When ZrIBr2 in Cmcm is calculated with r2SCAN-L, the density of states within about 0.4 eV of the Fermi level is 0.616 states/eV per atom.
When Mg3PdAl in Pmmn, orthorhombic is calculated with PBEsol, the density of states within about 0.4 eV of the Fermi level is 0.368 states/eV per atom.
When the neutral Va(Ru) defect (next to 4 Al, 1 Ta and 3 Ti) in TiTa2Ru6Al3 in P-3m1, trigonal (36-atom cell) is calculated with SG4, the density of states within about 0.4 eV of the Fermi level is 0.433 states/eV per atom.
We ran BEEF-vdW on the neutral N(i) defect in Cu8In3Sn in Cm, monoclinic (36-atom cell) and found that its density of states within about 0.4 eV of the Fermi level is 0.264 states/eV per atom.
We ran PBEsol on NaIrPb2O6 in R3 and found that its density of states within about 0.4 eV of the Fermi level is 0.387 states/eV per atom.
When the Sn(Al) defect (site 2 of 2) in D022 VAl3 (1 in 27) is calculated with HISS, the density of states within about 0.4 eV of the Fermi level is 0.078 states/eV per atom.
When the Pd(Ni) defect in CuAl2-type Ta2Ni (1 in 8) is calculated with PBEsol, the density of states within about 0.4 eV of the Fermi level is 0.903 states/eV per atom.
When the Fe(V) defect in VIr3 in Pm-3m, cubic (1 in 8) is calculated with r2SCAN, the density of states within about 0.4 eV of the Fermi level is 0.581 states/eV per atom, the spin polarisation near the Fermi level is 6.22 %, the net spin moment of the cell is 4.478 μB and the largest spin moment on one atom is 3.429 μB.